First-principles data

Calculations on a Ga atom (bonded to 4 O at 1.85 to 1.93 Å) in amorphous InGaZnO4 (cooled at 3 K/ps) (defect-free, quenched sample 2) with r²SCAN with semicore states (remark: such values missed their lab check; a learned potential made the glass) yield a quadrupole coupling C_Q of ⁷¹Ga of 36.2 MHz.